Computed values

According to r2SCAN with HSE06's shift, amorphous Sn78In17Si5 oxide (remark: a learned potential made the glass) has a calculated Tauc-plot optical bandgap of 2.22 eV and a refractive index at 633 nm of 2.060.